Simulation summary

Mg3ZnMo4O16 in C2 was studied in DFT-PBEsol, where its energy of mixing from ZnMoO4 and MgMoO4 in the P2/c structure equals -0.374 meV/atom.